{"compound": "GaInAl₂TeSe₃", "system": "Al-site Pb (Pb_{Al}) (next to 1 Ga and 3 Se) in a sheet, 1 in 8", "method": "PET-MAD-S 1.6 (machine-learned potential)", "substitution energy [eV]": 1.69}
{"compound": "kesterite-type CZTSe", "system": "Sn-site In (In_{Sn}), 1 in 4", "method": "optB88-vdW", "remark": "doubtful: it includes the strain energy of another functional's geometry", "substitution energy [eV]": -0.33}
{"compound": "Sc₃Y₂N₅", "space_group": "No. 12", "system": "Sc-site Ti (Ti_{Sc}) (site 1 of 2), 1 in 9", "method": "r²SCAN+rVV10", "remark": "doubtful: it includes the strain energy of another functional's geometry", "substitution energy [eV]": 0.59}
{"compound": "palladium diselenide", "space_group": "No. 205", "system": "Se-site I (I_{Se}), 1 in 16", "method": "DFT (r2SCAN)", "substitution energy [eV]": 0.83}
{"compound": "niobium carbide", "space_group": "No. 139", "system": "C-site B (B_{C}), under +1.6% of biaxial strain in the (001) plane, 1 in 16", "method": "LAK", "remark": "doubtful: it includes the strain energy of another functional's geometry", "substitution energy [eV]": 0.00}
{"compound": "beta-Y2Si2O7", "space_group": "C2/m", "system": "Bi substituting for Si, 1 in 6", "method": "MACE-MPA-0 (machine-learned potential)", "substitution energy [eV]": 7.11}
{"compound": "B3 aluminum phosphide", "system": "Al-site In (In_{Al}), 1 in 16", "method": "PW91", "remark": "doubtful: it includes the strain energy of another functional's geometry", "substitution energy [eV]": 0.97}
{"compound": "rutile zinc fluoride", "space_group": "No. 136", "system": "Zn-site Au (Au_{Zn}), 1 in 8", "method": "PBE+D4", "remark": "doubtful: it includes the strain energy of another functional's geometry", "substitution energy [eV]": 5.37}
{"compound": "Hg₄Cd₂S₃Te₃", "space_group": "No. 156", "system": "S-site Bi (Bi_{S}) (next to 3 Cd and 1 Hg), 1 in 9", "method": "MACE-MPA-0 (machine-learned potential)", "substitution energy [eV]": 1.24}
{"compound": "WNbTe₄", "space_group": "No. 187", "system": "Nb-site Sb (Sb_{Nb}), 1 in 4", "method": "PET-MAD-S 1.6 (machine-learned potential)", "remark": "doubtful: it includes the strain energy of another functional's geometry", "substitution energy [eV]": 2.63}
{"compound": "AlGa₂P₃", "space_group": "No. 156", "system": "Ga-site Zn (Zn_{Ga}) (site 1 of 2), 1 in 8", "method": "MACE-MPA-0 (machine-learned potential)", "substitution energy [eV]": 0.17}
{"compound": "gold", "system": "Co on a lattice site (Co_{Au}), 1 in 27", "method": "PET-OMat-S (machine-learned potential)", "substitution energy [eV]": 0.77}